DFT results

- K2Rb2OBr2 (space group No. 44): SevenNet-0 (machine-learned potential) Hill shear modulus 9.70 GPa, VRH-averaged elastic modulus E 24.67 GPa, Hill-averaged Poisson ratio 0.271
- In2Al2SbPAs2 (space group Pm): MACE-MPA-0 (machine-learned potential) Hill shear modulus 26.18 GPa, VRH-averaged elastic modulus E 68.69 GPa, Γ-point frequency of the computational cell's topmost phonon branch 390.6 cm^-1, mixing energy relative to InAlPAs and InAlSbAs in the Pmn21 structure 12.52 meV atom⁻¹, Hill-averaged Poisson ratio 0.312, Vickers hardness (empirical model) 3.953 GPa
- Ni9PtMn2 (space group No. 123): MACE-MPA-0 (machine-learned potential) Hill shear modulus 95.30 GPa, VRH-averaged elastic modulus E 245.7 GPa, elastic constant C11 281.2 GPa, elastic constant C12 154.4 GPa, elastic constant C13 150.4 GPa, elastic constant C33 272.8 GPa
- ordered AlP0.2As0.8 (space group No. 119): PET-MAD-S 1.6 (machine-learned potential) Hill shear modulus 41.23 GPa, VRH-averaged elastic modulus E 103.3 GPa, elastic constant C11 133.2 GPa, elastic constant C12 24.93 GPa, elastic constant C13 51.37 GPa, elastic constant C33 106.5 GPa
- rock-salt SnSe (space group Fm-3m): GGA-PBEsol (remark: doubtful) Hill shear modulus 30.88 GPa, VRH-averaged elastic modulus E 78.71 GPa, elastic constant C11 146.5 GPa, elastic constant C12 14.03 GPa, elastic constant C44 17.49 GPa, Hill-averaged Poisson ratio 0.275 [expt.: SnSe (Pnma): Poisson's ratio = 0.37 (ultrasonic pulse echo); SnSe (α, Pnma): shear modulus = 16 GPa, Young's modulus = 39 GPa]
- NaLiCa2H2Si2O8 (space group P1): MACE-MPA-0+D3(BJ) (machine-learned potential) Hill shear modulus 45.59 GPa, VRH-averaged elastic modulus E 114.2 GPa, Γ-point frequency of the computational cell's topmost phonon branch 2278 cm^-1, mixing energy relative to NaCaHSiO4 and LiCaHSiO4 in the P21 structure 2.980 meV atom⁻¹, Hill-averaged Poisson ratio 0.253, polycrystalline longitudinal elastic wave velocity v_l 7.123 km/s
- Si6SnC5 (space group No. 157): SevenNet-l3i5 (machine-learned potential) Hill shear modulus 68.83 GPa, VRH-averaged elastic modulus E 171.9 GPa, Γ-point frequency of the computational cell's topmost phonon branch 951.6 cm^-1, mixing energy relative to SiSn and SiC in the P-6m2 structure 169.8 meV atom⁻¹, Hill-averaged Poisson ratio 0.249, polycrystalline longitudinal elastic wave velocity v_l 7.451 km/s
- LuY3N4 (space group No. 221): PET-MAD-S 1.6 (machine-learned potential) Hill shear modulus 127.2 GPa, VRH-averaged elastic modulus E 298.2 GPa, Γ-point frequency of the computational cell's topmost phonon branch 446.8 cm^-1, mixing energy relative to YN and LuN in the Fm-3m structure 15.50 meV atom⁻¹, Hill-averaged Poisson ratio 0.172, polycrystalline longitudinal elastic wave velocity v_l 6.690 km/s